polar orthorhombic HfO2 (space group Pca2_1, orthorhombic), complex formed by a magnesium dopant on a hafnium site and a zirconium dopant on a hafnium site (Mg_Hf–Zr_Hf)
functional: HSE06
metastable acceptor level (0/-) above Ev: 1.68 eV
metastable acceptor level (0/-) below Ec: 4.40 eV
metastable double acceptor level (-/2-) above Ev: 1.08 eV
metastable double acceptor level (-/2-) below Ec: 5.01 eV

monoclinic ZrO2 (space group P2_1/c, monoclinic), complex formed by a strontium dopant on a zirconium site and a strontium dopant on a zirconium site (Sr_Zr–Sr_Zr)
functional: HSE06
remark: the host may rearrange around Sr_Zr–Sr_Zr(-2)
metastable double acceptor level (-/2-) above Ev: 1.13 eV
metastable double acceptor level (-/2-) below Ec: 4.08 eV
metastable triple acceptor level (2-/3-) above Ev: 2.58 eV
metastable triple acceptor level (2-/3-) below Ec: 2.63 eV